Calculated properties

Task: estimate the PET-MAD-S 1.6 (machine-learned potential) result for a free-standing 2D crystal of ScTeCl.
Answer: E_f -1.62 eV/atom